{"compound": "Ga-Zn-O in the amorphous phase (Ga:Zn at. ratio 1:5)", "system": "O atom (neighbours Ga at 1.85 Å (which has 4 O), Zn at 1.96 Å (3 O), Zn at 2.00 Å (4 O), Zn at 2.01 Å (4 O); 5.38 Å from the defect) at an O vacancy holding one H (charge 0; as H on metal; the missing O was bonded to 4 Zn; nearest metals Zn at 1.8 Å, Zn at 1.9 Å, Zn at 2.1 Å, Zn at 2.4 Å and Zn at 3.6 Å)", "method": "HSE06 on r2SCAN geometries", "remark": "not checked against measurements; a learned potential made the glass; this form is never the stable one in HSE06", "oxygen-17 isotropic hyperfine coupling (HFC) [MHz]": -52.0, "smallest-magnitude principal value of the ¹⁷O hyperfine tensor [MHz]": -42.1, "¹⁷O hyperfine coupling A_yy (intermediate-magnitude principal value) [MHz]": -42.4, "largest-magnitude ¹⁷O A-tensor principal component [MHz]": -71.5}
{"compound": "amorphous Ga-Zn oxide (Ga:Zn = 5:1)", "system": "O atom (neighbours Ga at 1.84 Å (which has 5 O), Ga at 1.85 Å (3 O), Zn at 2.04 Å (5 O); 3.39 Å from the defect) at an O vacancy with two H 2.3 and 2.4 Å away (charge +1; as H2; the missing O was bonded to 3 Ga; the metals nearest to the vacant site are Ga at 1.7 Å, Ga at 2.6 Å, Ga at 2.8 Å, Ga at 2.9 Å and Ga at 3.4 Å)", "method": "LAK on r2SCAN geometries", "remark": "not checked against measurements; a learned potential made the glass; this form is never the stable one in HSE06", "oxygen-17 isotropic hyperfine coupling (HFC) [MHz]": -66.5, "smallest-magnitude principal value of the ¹⁷O hyperfine tensor [MHz]": -53.3, "¹⁷O hyperfine coupling A_yy (intermediate-magnitude principal value) [MHz]": -53.5, "largest-magnitude ¹⁷O A-tensor principal component [MHz]": -92.8}
{"compound": "amorphous Ga-Zn oxide (Ga:Zn = 1:1)", "system": "O atom (neighbours Ga at 1.90 Å (which has 4 O), Zn at 1.99 Å (4 O), Zn at 2.00 Å (4 O), Zn at 2.04 Å (3 O); 3.24 Å from the defect) at an O vacancy with one H 2.5 Å away (charge 0; as H on metal; the missing O was bonded to 1 Ga and 2 Zn; the metals nearest to the vacant site are Ga at 1.6 Å, Zn at 1.7 Å, Zn at 2.3 Å, Ga at 3.2 Å and Ga at 3.4 Å)", "method": "LAK on r2SCAN geometries", "remark": "not checked against measurements; a learned potential made the glass; this form is never the stable one in HSE06", "oxygen-17 isotropic hyperfine coupling (HFC) [MHz]": -30.3, "smallest-magnitude principal value of the ¹⁷O hyperfine tensor [MHz]": -22.2, "¹⁷O hyperfine coupling A_yy (intermediate-magnitude principal value) [MHz]": -22.4, "largest-magnitude ¹⁷O A-tensor principal component [MHz]": -46.4}
{"compound": "InGaZnO4 in a low-density amorphous state at 4.75 g/cm³", "system": "O atom (neighbours Zn at 1.88 Å (which has 3 O), Zn at 1.95 Å (4 O), In at 2.10 Å (3 O); 4.09 Å from the defect) at an O vacancy holding one H (charge 0; as H on metal; the missing O was bonded to 2 In and 1 Zn; nearest metals In at 2.1 Å, Zn at 2.2 Å, In at 2.4 Å, Ga at 3.1 Å and Ga at 3.8 Å)", "method": "DFT (r2SCAN)", "remark": "not checked against measurements; a learned potential made the glass; it may ionize in a larger cell; this form is never the stable one in HSE06", "oxygen-17 isotropic hyperfine coupling (HFC) [MHz]": -98.0, "smallest-magnitude principal value of the ¹⁷O hyperfine tensor [MHz]": -84.0, "¹⁷O hyperfine coupling A_yy (intermediate-magnitude principal value) [MHz]": -85.0, "largest-magnitude ¹⁷O A-tensor principal component [MHz]": -126}
{"compound": "amorphous 1:1:2 indium-gallium-zinc oxide", "system": "O atom (neighbours Ga at 1.82 Å (which has 3 O), Zn at 1.87 Å (4 O), Zn at 1.95 Å (4 O); 3.23 Å from the defect) at an O vacancy with one H 3.4 Å away (charge 0; as H on metal; the missing O was bonded to 1 Ga and 3 Zn; the metals nearest to the vacant site are Zn at 1.8 Å, Ga at 1.8 Å, Zn at 2.9 Å, Zn at 3.4 Å and Zn at 3.4 Å)", "method": "HSE06 on r2SCAN geometries", "remark": "not checked against measurements; a learned potential made the glass; this form is never the stable one in HSE06", "oxygen-17 isotropic hyperfine coupling (HFC) [MHz]": -45.3, "smallest-magnitude principal value of the ¹⁷O hyperfine tensor [MHz]": -27.7, "¹⁷O hyperfine coupling A_yy (intermediate-magnitude principal value) [MHz]": -28.3, "largest-magnitude ¹⁷O A-tensor principal component [MHz]": -79.8}
{"compound": "amorphous In-Ga-Zn oxide (In:Ga:Zn = 1:4:1)", "system": "O atom (neighbours Ga at 1.86 Å (which has 4 O), Ga at 1.89 Å (3 O), Zn at 1.98 Å (4 O); 3.09 Å from the defect) at an O vacancy holding one H (charge 0; as H on metal; the missing O was bonded to 3 Ga; nearest metals Ga at 1.8 Å, Ga at 2.1 Å, Ga at 2.3 Å, Zn at 2.8 Å and Ga at 3.1 Å)", "method": "HSE06 on r2SCAN geometries", "remark": "not checked against measurements; a learned potential made the glass; this form is never the stable one in HSE06", "oxygen-17 isotropic hyperfine coupling (HFC) [MHz]": -99.0, "smallest-magnitude principal value of the ¹⁷O hyperfine tensor [MHz]": -89.0, "¹⁷O hyperfine coupling A_yy (intermediate-magnitude principal value) [MHz]": -90.0, "largest-magnitude ¹⁷O A-tensor principal component [MHz]": -117}
{"compound": "amorphous 3:1:2 indium-gallium-zinc oxide", "system": "O atom (neighbours Ga at 1.85 Å (which has 3 O), Zn at 1.95 Å (4 O), In at 2.08 Å (5 O); 3.04 Å from the defect) at an O vacancy with one H 2.2 Å away (charge 0; as H on metal; the missing O was bonded to 2 In and 1 Ga; the metals nearest to the vacant site are Ga at 1.7 Å, In at 2.0 Å, In at 2.4 Å, Ga at 3.4 Å and Zn at 3.5 Å)", "method": "LAK on r2SCAN geometries", "remark": "not checked against measurements; a learned potential made the glass; this form is never the stable one in HSE06", "oxygen-17 isotropic hyperfine coupling (HFC) [MHz]": -55.5, "smallest-magnitude principal value of the ¹⁷O hyperfine tensor [MHz]": -46.7, "¹⁷O hyperfine coupling A_yy (intermediate-magnitude principal value) [MHz]": -46.7, "largest-magnitude ¹⁷O A-tensor principal component [MHz]": -73.1}
{"compound": "amorphous 1:3:6 indium-gallium-zinc oxide", "system": "O atom (neighbours Ga at 1.90 Å (which has 3 O), Zn at 1.97 Å (4 O), Zn at 2.09 Å (5 O), Zn at 2.20 Å (4 O); 2.43 Å from the defect) at an O vacancy with one H 2.3 Å away (charge 0; as H on metal; the missing O was bonded to 1 Ga and 2 Zn; the metals nearest to the vacant site are Ga at 1.7 Å, Zn at 1.8 Å, Zn at 2.2 Å, Zn at 2.6 Å and Ga at 3.2 Å)", "method": "HSE06 on r2SCAN geometries", "remark": "not checked against measurements; a learned potential made the glass; this form is never the stable one in HSE06", "oxygen-17 isotropic hyperfine coupling (HFC) [MHz]": -3.6, "smallest-magnitude principal value of the ¹⁷O hyperfine tensor [MHz]": 3.2, "¹⁷O hyperfine coupling A_yy (intermediate-magnitude principal value) [MHz]": 3.3, "largest-magnitude ¹⁷O A-tensor principal component [MHz]": -17.1}
{"compound": "amorphous 4:2:3 indium-gallium-zinc oxide", "system": "O atom (neighbours Ga at 1.88 Å (which has 4 O), Ga at 1.97 Å (2 O), In at 2.12 Å (5 O), Zn at 2.31 Å (4 O); 2.64 Å from the defect) at an O vacancy holding one H (charge 0; as H on metal; the missing O was bonded to 1 In, 1 Ga and 1 Zn; nearest metals Ga at 2.1 Å, Zn at 2.2 Å, In at 2.5 Å, Zn at 3.0 Å and Zn at 3.5 Å)", "method": "LAK on r2SCAN geometries", "remark": "not checked against measurements; a learned potential made the glass; it may ionize in a larger cell; this form is never the stable one in HSE06", "oxygen-17 isotropic hyperfine coupling (HFC) [MHz]": -39.3, "smallest-magnitude principal value of the ¹⁷O hyperfine tensor [MHz]": -29.9, "¹⁷O hyperfine coupling A_yy (intermediate-magnitude principal value) [MHz]": -30.2, "largest-magnitude ¹⁷O A-tensor principal component [MHz]": -57.8}
{"compound": "amorphous 5:1:6 indium-gallium-zinc oxide", "system": "O atom (neighbours Ga at 1.87 Å (which has 3 O), Zn at 1.92 Å (4 O), Zn at 2.04 Å (5 O), In at 2.43 Å (6 O); 2.78 Å from the defect) at an O vacancy holding one H (charge 0; as H on metal; the missing O was bonded to 1 In, 1 Ga and 1 Zn; nearest metals Zn at 1.7 Å, Ga at 1.8 Å, In at 2.3 Å, Zn at 3.4 Å and Zn at 3.5 Å)", "method": "HSE06 on r2SCAN geometries", "remark": "not checked against measurements; a learned potential made the glass; it may ionize in a larger cell; this form is never the stable one in HSE06", "oxygen-17 isotropic hyperfine coupling (HFC) [MHz]": -35.2, "smallest-magnitude principal value of the ¹⁷O hyperfine tensor [MHz]": -24.4, "¹⁷O hyperfine coupling A_yy (intermediate-magnitude principal value) [MHz]": -24.7, "largest-magnitude ¹⁷O A-tensor principal component [MHz]": -56.6}
{"compound": "amorphous Ga2O3 (a-Ga2O3)", "system": "O atom (neighbours Ga at 1.86 Å (which has 4 O), Ga at 1.93 Å (5 O), Ga at 2.02 Å (5 O); 2.68 Å from the defect) at an O vacancy with one H 2.9 Å away (charge 0; as H on metal; the missing O was bonded to 3 Ga; the metals nearest to the vacant site are Ga at 1.4 Å, Ga at 1.8 Å, Ga at 2.6 Å, Ga at 3.4 Å and Ga at 3.5 Å)", "method": "LAK on r2SCAN geometries", "remark": "not checked against measurements; a learned potential made the glass; this form is never the stable one in HSE06", "oxygen-17 isotropic hyperfine coupling (HFC) [MHz]": -94.0, "smallest-magnitude principal value of the ¹⁷O hyperfine tensor [MHz]": -70.0, "¹⁷O hyperfine coupling A_yy (intermediate-magnitude principal value) [MHz]": -72.0, "largest-magnitude ¹⁷O A-tensor principal component [MHz]": -139}
{"compound": "amorphous 2:3:1 indium-gallium-zinc oxide", "system": "O atom (neighbours Ga at 1.82 Å (which has 4 O), In at 2.10 Å (6 O), In at 2.17 Å (3 O); 2.78 Å from the defect) at an O vacancy with one H 3.0 Å away (charge 0; as H on metal; the missing O was bonded to 2 Ga and 1 Zn; the metals nearest to the vacant site are Zn at 2.1 Å, In at 2.1 Å, In at 2.5 Å, Ga at 3.2 Å and Ga at 3.6 Å)", "method": "LAK on r2SCAN geometries", "remark": "not checked against measurements; a learned potential made the glass; this form is never the stable one in HSE06", "oxygen-17 isotropic hyperfine coupling (HFC) [MHz]": -66.8, "smallest-magnitude principal value of the ¹⁷O hyperfine tensor [MHz]": -57.0, "¹⁷O hyperfine coupling A_yy (intermediate-magnitude principal value) [MHz]": -57.2, "largest-magnitude ¹⁷O A-tensor principal component [MHz]": -86.2}
{"compound": "amorphous In-Ga oxide (In:Ga = 1:2)", "system": "O atom (neighbours Ga at 1.85 Å (which has 4 O), Ga at 1.87 Å (4 O), In at 2.37 Å (5 O); 2.79 Å from the defect) at an O vacancy (charge +1; the missing O was bonded to 1 In and 2 Ga; nearest metals Ga at 1.6 Å, In at 1.8 Å, Ga at 2.6 Å, Ga at 3.3 Å and In at 3.4 Å)", "method": "LAK on r2SCAN geometries", "remark": "not checked against measurements; a learned potential made the glass; this form is never the stable one in HSE06", "oxygen-17 isotropic hyperfine coupling (HFC) [MHz]": -72.6, "smallest-magnitude principal value of the ¹⁷O hyperfine tensor [MHz]": -63.2, "¹⁷O hyperfine coupling A_yy (intermediate-magnitude principal value) [MHz]": -63.5, "largest-magnitude ¹⁷O A-tensor principal component [MHz]": -91.2}
{"compound": "amorphous 1:1:4 indium-gallium-zinc oxide", "system": "O atom (neighbours Ga at 1.84 Å (which has 3 O), Ga at 1.86 Å (4 O), Zn at 2.02 Å (4 O); 2.68 Å from the defect) at an O vacancy holding one H (charge 0; as H on metal; the missing O was bonded to 2 Ga and 2 Zn; nearest metals Ga at 1.8 Å, Zn at 1.8 Å, Zn at 2.5 Å, Ga at 2.6 Å and Zn at 3.3 Å)", "method": "DFT (r2SCAN)", "remark": "not checked against measurements; a learned potential made the glass; it may ionize in a larger cell; this form is never the stable one in HSE06", "oxygen-17 isotropic hyperfine coupling (HFC) [MHz]": -56.4, "smallest-magnitude principal value of the ¹⁷O hyperfine tensor [MHz]": -43.5, "¹⁷O hyperfine coupling A_yy (intermediate-magnitude principal value) [MHz]": -43.8, "largest-magnitude ¹⁷O A-tensor principal component [MHz]": -82.0}
{"compound": "amorphous 10:1:1 indium-gallium-zinc oxide", "system": "O atom (neighbours Ga at 1.90 Å (which has 4 O), Zn at 2.03 Å (5 O), In at 2.20 Å (3 O), In at 2.29 Å (5 O); 4.51 Å from the defect) at an O vacancy holding one H (charge 0; as H on metal; the missing O was bonded to 3 In and 1 Ga; nearest metals Ga at 1.8 Å, In at 2.3 Å, In at 2.5 Å, In at 2.8 Å and In at 3.5 Å)", "method": "HSE06 on r2SCAN geometries", "remark": "not checked against measurements; a learned potential made the glass; it may ionize in a larger cell; this form is never the stable one in HSE06", "oxygen-17 isotropic hyperfine coupling (HFC) [MHz]": -50.3, "smallest-magnitude principal value of the ¹⁷O hyperfine tensor [MHz]": -39.5, "¹⁷O hyperfine coupling A_yy (intermediate-magnitude principal value) [MHz]": -39.5, "largest-magnitude ¹⁷O A-tensor principal component [MHz]": -71.8}
{"compound": "In-Ga-O in the amorphous phase (In:Ga at. ratio 1:5)", "system": "O atom (neighbours Ga at 1.82 Å (which has 3 O), Ga at 1.87 Å (4 O), Ga at 1.91 Å (5 O); 3.06 Å from the defect) at an O vacancy holding one H (charge 0; as H on metal; the missing O was bonded to 1 In and 2 Ga; nearest metals Ga at 1.8 Å, Ga at 2.2 Å, In at 2.2 Å, Ga at 2.9 Å and Ga at 3.3 Å)", "method": "LAK on r2SCAN geometries", "remark": "not checked against measurements; a learned potential made the glass; it may ionize in a larger cell; this form is never the stable one in HSE06", "oxygen-17 isotropic hyperfine coupling (HFC) [MHz]": -58.5, "smallest-magnitude principal value of the ¹⁷O hyperfine tensor [MHz]": -50.8, "¹⁷O hyperfine coupling A_yy (intermediate-magnitude principal value) [MHz]": -51.1, "largest-magnitude ¹⁷O A-tensor principal component [MHz]": -73.6}
{"compound": "amorphous In-Ga-Zn oxide (In:Ga:Zn = 3:2:1)", "system": "O atom (neighbours Ga at 1.85 Å (which has 3 O), Ga at 1.92 Å (4 O), Zn at 2.48 Å (5 O), In at 2.49 Å (6 O); 2.53 Å from the defect) at an O vacancy with one H 3.4 Å away (charge 0; as H on metal; the missing O was bonded to 2 In and 2 Ga; the metals nearest to the vacant site are Ga at 1.9 Å, In at 2.0 Å, Zn at 2.2 Å, Ga at 2.9 Å and Zn at 3.7 Å)", "method": "LAK on r2SCAN geometries", "remark": "not checked against measurements; a learned potential made the glass; this form is never the stable one in HSE06", "oxygen-17 isotropic hyperfine coupling (HFC) [MHz]": -51.6, "smallest-magnitude principal value of the ¹⁷O hyperfine tensor [MHz]": -39.9, "¹⁷O hyperfine coupling A_yy (intermediate-magnitude principal value) [MHz]": -40.0, "largest-magnitude ¹⁷O A-tensor principal component [MHz]": -74.8}
{"compound": "Ga-Zn-O in the amorphous phase (Ga:Zn at. ratio 1:2)", "system": "O atom (neighbours Ga at 1.93 Å (which has 3 O), Zn at 2.02 Å (4 O), Zn at 2.02 Å (4 O), Zn at 2.04 Å (4 O); 2.87 Å from the defect) at an O vacancy holding one H (charge 0; as H on metal; the missing O was bonded to 2 Ga and 1 Zn; nearest metals Zn at 1.7 Å, Ga at 2.1 Å, Ga at 2.1 Å, Ga at 3.4 Å and Zn at 3.4 Å)", "method": "LAK on r2SCAN geometries", "remark": "not checked against measurements; a learned potential made the glass; it may ionize in a larger cell; this form is never the stable one in HSE06", "oxygen-17 isotropic hyperfine coupling (HFC) [MHz]": -81.0, "smallest-magnitude principal value of the ¹⁷O hyperfine tensor [MHz]": -70.0, "¹⁷O hyperfine coupling A_yy (intermediate-magnitude principal value) [MHz]": -70.0, "largest-magnitude ¹⁷O A-tensor principal component [MHz]": -103}